CdZnSnGeO6 (R3) / PBE / orientationally averaged effective hole mass (harmonic average) 2.554 m₀
BaTi2O5 (C2), -3.6% biaxial strain in the (100) plane, other dimensions held / PBEsol / orientationally averaged effective hole mass (harmonic average) 2.124 m₀ / total energy per atom referenced to zero strain 35.79 meV atom⁻¹ / mean in-plane stress σ∥ (positive = tensile) -13.93 GPa
tetragonal BiOCl (P4/nmm) / r2SCAN+D3(BJ) / orientationally averaged effective hole mass (harmonic average) 1.075 m₀
MgSc2O4 (I4/mmm), on the lattice of MgY2O4 / r2SCAN / orientationally averaged effective hole mass (harmonic average) 1.188 m₀
PbPdS2 (Imma) / r2SCAN (remark: doubtful) / orientationally averaged effective hole mass (harmonic average) 0.475 m₀
CdPbO2, nanosheet / PBE+D3 / orientationally averaged effective hole mass (harmonic average) 0.617 m₀
RbSrLaWO6 (F-43m) / revPBE (remark: doubtful) / orientationally averaged effective hole mass (harmonic average) 2.118 m₀
ScTaO4 (P2_1), +4.5% biaxial strain in the (100) plane / PBE / orientationally averaged effective hole mass (harmonic average) 1.048 m₀
GeSi2O6 (C2), +1.5% biaxial strain in the (100) plane / r2SCAN (remark: doubtful) / orientationally averaged effective hole mass (harmonic average) 3.735 m₀
BaCdOS (Cmcm) / r2SCAN+D3(BJ)-ATM / orientationally averaged effective hole mass (harmonic average) 0.722 m₀
RbI (Fm-3m), on the lattice of KI / PBE / orientationally averaged effective hole mass (harmonic average) 0.961 m₀
ordered GaTe0.25Se0.5S0.25 (P3m1) / PBEsol+D3 / orientationally averaged effective hole mass (harmonic average) 0.224 m₀